At the HSE06 level, monoclinic RbCrO3F in Cc, monoclinic shows a calculated direct gap E_g^dir of 4.34 eV.
At the HSEsol level, orthorhombic LiAlSiS4 in I222, orthorhombic shows a calculated direct gap E_g^dir of 4.79 eV and a crystal density of 2.03 g/cm³.
At the HSE06 level, BePO3F in P31c shows a calculated direct gap E_g^dir of 7.79 eV, a crystal density of 1.74 g/cm³ and a decomposition energy ΔE_d (compound minus competing phases) of 48 meV per atom.
At the HSE06 level, cubic FeScF6 in Fm-3m, cubic shows a calculated direct gap E_g^dir of 5.72 eV and a crystal density of 2.90 g/cm³.
At the HSE06 level, tetragonal AgInSnSe4 in I-4, tetragonal shows a calculated direct gap E_g^dir of 1.56 eV.
According to HSE06, LuMgGaO4 in R3m has a calculated direct gap E_g^dir of 4.73 eV.
According to PBE, Co3FeO6 in R3 has a calculated direct gap E_g^dir of 0.27 eV.
At the HSE06 level, tetragonal SiAs2O5 in P-42_1m, tetragonal shows a calculated direct gap E_g^dir of 4.74 eV.
At the PBE0 level, cubic perovskite CsPbF3 shows a calculated direct gap E_g^dir of 4.60 eV, a crystal density of 5.72 g/cm³ and a decomposition energy ΔE_d (compound minus competing phases) of 9 meV per atom. When it is measured, the density is 6 g/cm³.
At the r2SCAN+rVV10 level, orthorhombic UTaO5 in P222_1, orthorhombic shows a calculated direct gap E_g^dir of 1.10 eV.
According to r2SCAN+rVV10, K6Mg5(CO3)8 in R-3 has a calculated direct gap E_g^dir of 4.93 eV.
According to r2SCAN+rVV10, Zn3Se3·8H2O in Imm2 has a calculated direct gap E_g^dir of 2.47 eV.